Calculations on perovskite CaTiO3 with 1 substitutional Y_Ti and 1 interstitial H in 8 formula units (lowest arrangement found, stress-free, space group P1) with PBEsol (remark: not checked against measurements) yield a lowest zone-center optical phonon (41-atom cell, no LO-TO splitting) of 75 cm-1 and a highest zone-center optical phonon (41-atom cell, no LO-TO splitting) of 2765 cm-1.